| compound | case | method | remark | monolayer thickness (from the uncoated surface's top atom to the molecules', not counting H) [Å] |
|---|---|---|---|---|
| adsorbate-free Rh(111) surface | ordered monolayer of the phosphonic acid C2H7O3P (R-PO(OH)2 → RPO3H* + ½ H2, R = ethyl), 4.6 molecules/nm², 2 per cell | rev-vdW-DF2 | this kind of calculation missed its lab check | 4.9 |